DFT results

Experimentally, Co2B (I4/mcm) has a saturation moment per atom of 0.507 μB (printed per 3d atom). Within r2SCAN+SOC, dicobalt boride (#194) is found to have a net magnetization of 0.82 μB per atom.
Within EV93, Sc₃Fe₂Co₆Ni (#166) is found to have a net magnetization of 0.94 μB per atom.
Within mBEEF, BaMn₂F₆ (#162) (UUD spin structure) is found to have a net magnetization of 0.37 μB per atom.
Within LAK, strontium manganite (#167) (remark: not the ground state) is found to have a net magnetization of 0.61 μB per atom.
Within AM05, Fe₃PtNi₂ (#65) is found to have a net magnetization of 1.61 μB per atom.
CoPt₂Cu₃ (#47) ((001) in-plane biaxial strain of +0.5%) was studied in r2SCAN-L, where its net magnetization equals 0.40 μB per atom.
Within AM05+U, DyCsSe₂ (#166) (keeping the DyTlSe₂ lattice) (remark: doubtful: the cells may be in different spin or electronic states, so their differences needn't come from the stated change) is found to have a net magnetization of 1.25 μB per atom.
HfFe4Pt (F-43m) (spins up-up-down-down) was studied in PBEsol, where its net magnetization equals 0.00 μB per atom.
Within r2SCAN, Co₃FeAl₄ (#123) is found to have a net magnetization of 0.05 μB per atom.
Within r2SCAN, Mn₃CoNi₄ (#139) is found to have a net magnetization of 1.80 μB per atom.
MgMnPd₆ (#107) was studied in r2SCAN+rVV10, where its net magnetization equals 0.67 μB per atom.
Within HSE06, MoSn₂O₆ (#136) is found to have a net magnetization of 0.22 μB per atom.
MnPd₃Co₃Pt (#99) was studied in r2SCAN, where its net magnetization equals 1.40 μB per atom.
Within r2SCAN, double perovskite Ba₂MnMoO₆ is found to have a net magnetization of 0.50 μB per atom.
Within r2SCAN, Co₄Pt₃Mn₂ (#12) ((001) in-plane biaxial strain of -3.6%) is found to have a net magnetization of 1.81 μB per atom.
YCu₂O₄ (#88) ((001) in-plane biaxial strain of -1.5%) was studied in PBEsol, where its net magnetization equals 0.12 μB per atom.
Within AM05, Ba₂UMnS₆ (#225) is found to have a net magnetization of 0.50 μB per atom.
Within HSE06, Pt₄NiCu₃ (#123) (+1.5% uniaxial deformation along [100]) is found to have a net magnetization of 0.21 μB per atom.
Fe₄GaGe₃ (#146) was studied in r2SCAN, where its net magnetization equals 0.84 μB per atom.
Within PBEsol, Ag2Cu2CrTe4 (C2/m) is found to have a net magnetization of 0.31 μB per atom.
Rh₅Co (#123) was studied in MS1, where its net magnetization equals 0.06 μB per atom.
NbCo6Mo (P4/mmm) was studied in LDA, where its net magnetization equals 0.33 μB per atom.
Within PBEsol+SOC, plutonium hexaboride (#123) is found to have a net magnetization of 0.00 μB per atom.
Within optB88-vdW, UPtAs₂ (#129) is found to have a net magnetization of 0.27 μB per atom.
Within r2SCAN, VCd₁₂ (#204) is found to have a net magnetization of 0.24 μB per atom.
Within r2SCAN, SrMnNiSi2 (C2) is found to have a net magnetization of 0.38 μB per atom.
Within MS0, CrNiAl₂ (#123) is found to have a net magnetization of 0.60 μB per atom.
GdPd₂Ga₃ (#191) (keeping the GdPd₂Al₃ lattice) was studied in HSE06, where its net magnetization equals 1.19 μB per atom.
Within optPBE-vdW, NbWCo₁₀ (#149) (at a pressure of 1.5 GPa) is found to have a net magnetization of 0.82 μB per atom.
Cu₃Rh₂PtNi₂ (#8) was studied in PBEsol, where its net magnetization equals 0.16 μB per atom.
Mn₂V₂Se₃S₃ (#6) was studied in PBEsol, where its net magnetization equals 0.56 μB per atom.
Within WC, Ti₄RhCo₃ (#123) (keeping the Sc₄RhCo₃ lattice) is found to have a net magnetization of 0.41 μB per atom.